Q: What does HSE06 hybrid DFT give for Mo_{Si} in Si (charge 0, spin 1, about Td symmetry, nucleus: Si with 3 Si at 2.35 Å and 1 Mo at 2.45 Å, 2.45 Å from the atom with the most spin, mean of 4 alike) (remark: the isotropic part lacks core polarization)?
A: The isotropic ²⁹Si hyperfine coupling a is 37.1 MHz and the axial ²⁹Si hyperfine coupling b (A∥ = a + 2b) is 2.09 MHz.